Calculated properties

When the (11-20) facet of hexagonal cobaltous sulfide (top layer CoS, then CoS) is calculated with r²SCAN, the surface formation energy is 0.8 J m⁻².
When the (102) facet of HfZrO4 (hafnium zirconate) (P2_1, no. 4) (top layer ZrO, then HfO) is calculated with r²SCAN, the surface formation energy is 1.5 J m⁻².
When the (0001) facet of TmIr3B2 (P6/mmm, no. 191) (top layer half a layer of TmB2, then 3 Ir) is calculated with r²SCAN, the surface formation energy is 2.4 J m⁻².
When the (001) facet of Magnéli phase Ti5O9 (top layer O, then Ti2O and O) is calculated with r²SCAN, the surface formation energy is 1.3 J m⁻².